Computed values

r²SCAN on r²SCAN+rVV10 geometries predicts that a surface Hf atom (bonded to 7 O; 2.6 Å below the adsorbate-free surface's top heavy atom) beside intact adsorbed Hf(NMe2)4 on a-HfO$_2$ with OH coverage of 6.7 nm⁻² (adsorbate coverage of 0.84 per nm²) (remark: one small patch, and a learned potential made the glass; at best metastable, as a reacted form is lower; a bond of the surface opens) has a Bader charge on Hf in the ground state of 2.65 e and a Hf Bader charge (core-hole state, incl. hole charge) of 2.80 e.
r²SCAN gives substitutional S on the O site in monoclinic ordered Hf$_{0.5}$Zr$_{0.5}$O$_2$ in Pc (ferroelectric orthorhombic phase with alternating (001) planes of Hf and Zr, q = 0, at the O site neighboring 2 Hf at 2.04–2.14 Å and 1 Zr at 2.17 Å) an avg. Bader charge (2 Hf sites, 2.4 Å from defect center) of 2.55 e, a Bader charge on a single Zr atom at 2.5 Å from the defect centre of 2.58 e, a Bader charge on a single O atom at 2.6 Å from the defect centre of -1.34 e, a Bader charge on a single O atom at 2.7 Å from the defect centre of -1.32 e, an avg. Bader charge (3 O sites, 2.8 Å from defect center) of -1.32 e and an avg. Bader charge (2 O sites, 3.0 Å from defect center) of -1.33 e.
r²SCAN on r²SCAN+rVV10 geometries gives a Hf atom (in Br3Hf; bonded to 3 Br, and to 2 O of the surface) of the adsorbed product of the step O-H* + HfBr4 → O-HfBr3* + HBr on α-cristobalite SiO$_2$(101) surface with 4.9 single silanol groups per nm² (adsorbate coverage of 0.61 per nm²) (remark: the product may have lower forms) a Bader charge on Hf in the ground state of 2.37 e, a Hf Bader charge (core-hole state, incl. hole charge) of 2.35 e and an increase in the adsorbate's Bader electron population with the core hole (an overestimate of the charge transfer) of 0.28.
r²SCAN gives decohesion at a (111) layer of hafnium atoms substituting for copper in cubic copper (Cu) in Fm$\bar{3}$m (Hf in the uncleaved crystal, Hf areal density 4.52 nm⁻², i.e. 1 per 4 primitive 2D cells, uncharged cell, interlayer spacing 2.06 Å at the cut) a QTAIM atomic charge q(Hf) of 1.46 e, a shortest Hf-Cu interatomic distance of 2.527 Å and an elongation along the sheet normal of 0.26 Å.
r²SCAN predicts that a Hf atom (bonded to 5 O at 1.99 to 2.39 Å and 1 Ti at 2.96 Å; 2.7 Å into the monoclinic HfO2(001) from the electrode's outer plane) in a stack of monoclinic HfO2(001) between TiN(111) electrodes (remark: one small model of the interface) has a Bader charge on Hf in the ground state of 2.16 e and a screening charge (electrons gained) on the core-hole atom in bands within roughly 1 eV of E$_F$ of 0.36.
r²SCAN on r²SCAN+rVV10 geometries predicts that a Hf atom (bonded to 4 N, and to N of the surface) of intact adsorbed Hf(NMe2)4 on clean (100)-oriented TiN surface (adsorbate coverage of 0.86 per nm²) has a Bader charge on Hf in the ground state of 2.30 e, a Hf Bader charge (core-hole state, incl. hole charge) of 2.05 e and an increase in the adsorbate's Bader electron population with the core hole (an overestimate of the charge transfer) of 1.02.
r²SCAN on r²SCAN+rVV10 geometries gives a Hf atom (in C6H18HfN3; bonded to 3 N, and to 2 N of the surface) of the adsorbed product of the step N-H* + HfCp(NMe2)3 → N-Hf(NMe2)3* + CpH on β-Si$_3$N$_4$(0001) termination carrying 6.0 NH$_2$ + 6.0 NH per nm² (adsorbate coverage of 0.67 per nm²) (remark: the product may have lower forms) a Bader charge on Hf in the ground state of 2.40 e, a Hf Bader charge (core-hole state, incl. hole charge) of 2.39 e and an increase in the adsorbate's Bader electron population with the core hole (an overestimate of the charge transfer) of 0.33.
r²SCAN on r²SCAN+rVV10 geometries predicts that a Hf atom (bonded to 4 N) of gaseous tetrakis(dimethylamido)hafnium (Hf(NMe2)4) (molecule in isolation) has a Bader charge on Hf in the ground state of 2.32 e and a Hf Bader charge (core-hole state, incl. hole charge) of 2.31 e.